DFT results

trigonal MgTlO6I (P312) by r²SCAN (remark: doubtful: two programs disagree under PBEsol) -> computed band gap 0.88 eV
orthorhombic HfNi3 (Pmmn), lattice parameters set to NbNi3 values by r²SCAN -> computed band gap 0.00 eV
rhombohedral TlInMnSnI6 (R3) by HSE -> computed band gap 2.14 eV
monoclinic N2S3O2 (C2/c) by B1WC -> computed band gap 2.29 eV